With ωB97X-D3(BJ), we obtain for the product complex of the gas-phase ligand exchange Cu(iPr-amd) + SiH2I2 → CuI + SiH2IN(C(CH3)(NCH(CH3)2))(CH(CH3)2) (singlet; iPr-amd: N,N'-diisopropylacetamidinate) a Cu–N distance (bond broken in the reaction) of 2.97 Å, a Mayer bond order (MBO) of the Cu–N bond cleaved during the reaction of 0.00, a Si–I distance (bond broken in the reaction) of 4.24 Å, a Mayer bond order (MBO) of the Si–I bond cleaved during the reaction of 0.02, a Cu–I separation for the bond created by the reaction of 2.42 Å and a Mayer bond order of the Cu–I bond formed in the reaction of 0.89.
With r2SCAN, we obtain for an α-In2Se3-structured AlGaS2Se monolayer ordered S-Al-Se-Ga-S from its bottom face (the polar form is the one with its fourfold metal below, in a form with sixfold metals and the middle anion off-centre, on its own relaxed lattice) (remark: not checked against measurements) a ΔE relative to the polar phase of -66.96 meV per 5-atom cell.
Calculations on the etch step (*O)3Si(OCH3) + HF(g) + H2O(g) → (*O)2SiF(OCH3) + *OH + H2O(g) (HF breaking the Si-O back bond, with H2O as the proton's relay) on low-cristobalite SiO2(101) with 4.9 OCH3 per square nanometre (1.63 nm² cell) with transition-state theory on HSE06-D3(BJ)//r2SCAN+rVV10 (remark: r2SCAN+rVV10 missed its lab check on barriers; the products lie above the transition state) yield a log10 of the forward rate constant (s⁻¹) at 25 °C, starting from the adsorbed reactant of -13.5, a log10 of the forward rate constant (s⁻¹) at 250 °C, starting from the adsorbed reactant of -2.9 and a log10 of the forward rate constant (s⁻¹) at 600 °C, starting from the adsorbed reactant of 2.7.
Calculations on a Ga atom (with a share of the trapped electrons; neighbours O at 1.91, 1.95 and 1.95 Å; nearest metal Ga at 2.48 Å; 4.45 Å from the defect) at an O vacancy holding one H (charge -1; as H on metal; the missing O was bonded to 1 In and 3 Ga; nearest metals Ga at 1.8 Å, Ga at 2.0 Å, In at 2.5 Å, Ga at 2.5 Å and Ga at 3.1 Å) in In-Ga-Zn oxide (amorphous, 1:4:1 metal atomic ratio) with r2SCAN (remark: not checked against measurements; a learned potential made the glass; metals trap two of the electrons, and in HSE06 such forms are almost never as stable as charge +1; without the cell's charged background, about 0.2 eV higher per unit of positive charge; with the core hole its sign may differ) yield a Ga 1s binding energy shift in the initial-state approximation, relative to the Ga mean in the pristine film of -0.20 eV and an initial-state ΔBE(Ga 1s) vs. the same atom without the defect of -0.59 eV.
With r2SCAN, we obtain for a free-standing 1.25 nm thick (110) film of OsSi in Pm-3m (6 atomic layers, 300 K, current along [001]) (remark: not checked against measurements) a ballistic-limit G/W of 11.2 G₀/nm, an area-normalized ballistic conductance of 0.695 ×10¹⁵ S/m², a ballistic conductance per unit area relative to bulk of 1.60 and a conductivity normalised by its bulk value at the same constant τ of 0.990.
With r2SCAN+rVV10 on rev-vdW-DF2 geometries, we obtain for an ordered monolayer of the thiol C10H5F17S (R-SH → RS* + H*, R = 1H,1H,2H,2H-perfluorodecyl, H* on a surface anion) on bare AlN(10-10) (2.16 molecules per nm², 1 per cell) (remark: this kind of calculation missed its lab check; such changes were mostly too negative) a work function change upon coating (vacuum level shift, no band bending) of -0.60 eV.
With PBEsol, we obtain for rhenium diffusion along the coincidence-site-lattice interface between iridium (111) and titanium-terminated TiN(111) (matched at 16:13 surface cells, rotated by 13.9°, TiN strained by 0.8% and 0.8%) (remark: the same calculation in r2SCAN missed its lab check; an idealized interface) a ΔE_sub of Re relative to the most stable Re state there of 0.00 eV.
With r2SCAN on HSE06 geometries, we obtain for Zr on La's site next to a vacancy of O in hexagonal La2O3 in P-3m1 (charge +2, spin 1/2, on the O site with 4 La at a mean 2.39 Å, about C3v symmetry, nucleus: Zr with 6 O at 2.14 to 2.18 Å, part of the defect, 4.04 Å from the atom with the most spin) (remark: hardly checked against measurements for such a metal; the isotropic part is numerically unsure by about 3 MHz; the isotropic part lacks core polarization; in a test radical the isotropic part was over 25% off the all-electron value) an a_iso(⁹¹Zr) of 5.22 MHz.